Computed values

We ran DFT-r2SCAN on tetragonal TaGeAs (P4/nmm) (metal: Al) and found that its cathodic limit vs. Al is 0.22 V and its first-step Al uptake capacity is 245 mAh/g.

When rhombohedral Ta2CSe (R-3m) (metal: Al) is calculated with DFT-r2SCAN, the cathodic limit vs. Al is 0.23 V and the first-step Al uptake capacity is 118 mAh/g.